First-principles data

| Crystal | Case | Method | Remark | Result |
|---|---|---|---|---|
| amorphous-phase Si4O5N2 | one Ne atom, transition state, bottleneck of one cell, ring atoms: 7 Si, 3 N and 4 O, center to nearest atom of unperturbed glass: 2.17 Å, shortest contact: 2.34 Å for Ne–O | r2SCAN+rVV10 | a learned potential made the glass; the top is approximate, as no saddle converged | highest harmonic frequency from the guest-only partial Hessian 330 cm-1; 2nd highest harmonic normal-mode frequency of the gas species with the glass network fixed 200 cm-1 |
| densified form of amorphous SiO2 | one H2O molecule, at the saddle point of the hop through one cell's limiting aperture, a ring window of 10 Si and 10 O atoms, centered 2.01 Å from the closest atom of the undeformed glass, nearest contact H–O 1.87 Å | r2SCAN+rVV10 | the glass is a bond-switching model; a lower path may be missing | highest harmonic frequency from the guest-only partial Hessian 3780 cm-1; 2nd highest harmonic normal-mode frequency of the gas species with the glass network fixed 3580 cm-1; harmonic vibrational frequency of the guest's 3rd highest mode with the glass atoms frozen 1610 cm-1; 4th highest harmonic frequency of the guest (host atoms fixed) 830 cm-1; 5th highest harmonic frequency of the guest (host atoms fixed) 640 cm-1; 6th highest harmonic frequency of the guest (host atoms fixed) 360 cm-1 |
| amorphous SiOCN with 11 at.% H (Si40O40N18C10H14 model) | one Kr atom, lowest-energy interstitial site of one cell, centre 2.85 Å from the nearest pristine host atom, shortest contact with the host Kr···H 2.85 Å, static configuration | r2SCAN+rVV10 | the glass is a bond-switching model | highest harmonic frequency from the guest-only partial Hessian 70 cm-1; 2nd highest harmonic normal-mode frequency of the gas species with the glass network fixed 50 cm-1; harmonic vibrational frequency of the guest's 3rd highest mode with the glass atoms frozen 30 cm-1 |
| organosilicate glass (SiCOH) with two methyl groups to three Si (modelled as Si27C18O45H54) | one CO2 molecule, at one cell's lowest site, centred 2.54 Å from the nearest atom of the undisturbed glass, closest contact O to H 2.63 Å, at rest | r2SCAN+rVV10 | the glass is a bond-switching model | highest harmonic frequency from the guest-only partial Hessian 2410 cm-1; 2nd highest harmonic normal-mode frequency of the gas species with the glass network fixed 1350 cm-1; harmonic vibrational frequency of the guest's 3rd highest mode with the glass atoms frozen 640 cm-1; 4th highest harmonic frequency of the guest (host atoms fixed) 630 cm-1; 5th highest harmonic frequency of the guest (host atoms fixed) 100 cm-1; 6th highest harmonic frequency of the guest (host atoms fixed) 90 cm-1 |
| a-SiC:H with 42 at.% H (modeled as Si40C44H60) | one Xe atom, one cell's permeation bottleneck, transition state, inside a 14 Si/11 C ring, center 1.14 Å from the nearest original glass atom position, tightest contact 2.35 Å from Xe to H | r2SCAN+rVV10 | the glass is a bond-switching model | highest harmonic frequency from the guest-only partial Hessian 160 cm-1; 2nd highest harmonic normal-mode frequency of the gas species with the glass network fixed 140 cm-1 |
| methylated silica glass (SiCOH) with three Si atoms per methyl group (simulation cell Si30C10O55H30) | one CH4 molecule, one cell's bottleneck site, center-to-nearest-atom distance 1.69 Å in the unperturbed glass, closest contact pair H/H at 1.99 Å, evaluated at the saddle point | r2SCAN+rVV10 | the glass is a bond-switching model; a lower path may be missing | 7th highest harmonic frequency of the guest (host atoms fixed) 1340 cm-1; 8th highest harmonic frequency of the guest (host atoms fixed) 1330 cm-1; 9th highest harmonic frequency of the guest (host atoms fixed) 1320 cm-1; 10th highest harmonic frequency of the guest (host atoms fixed) 410 cm-1; 11th highest harmonic frequency of the guest (host atoms fixed) 310 cm-1; 12th highest harmonic frequency of the guest (host atoms fixed) 260 cm-1 |
| organosilica glass (SiCOH) with equimolar CH3 and Si (model composition Si22C22O33H66) | one Ne atom, lowest-energy interstitial site of one cell, centre 2.65 Å from the nearest pristine host atom, shortest contact with the host Ne···H 2.66 Å, static configuration | r2SCAN+rVV10 | the glass is a bond-switching model | highest harmonic frequency from the guest-only partial Hessian 60 cm-1; 2nd highest harmonic normal-mode frequency of the gas species with the glass network fixed 40 cm-1; harmonic vibrational frequency of the guest's 3rd highest mode with the glass atoms frozen 30 cm-1 |
| amorphous silicon oxyfluoride (SiOF) whose F atomic fraction is 7% (represented by Si36F8O68) | one Ar atom, transition state with closest guest–host pair Ar···F at 2.76 Å, in one cell's bottleneck centred 2.44 Å from the nearest atom of the glass without the guest | r2SCAN+rVV10 | the glass is a bond-switching model | highest harmonic frequency from the guest-only partial Hessian 180 cm-1; 2nd highest harmonic normal-mode frequency of the gas species with the glass network fixed 130 cm-1 |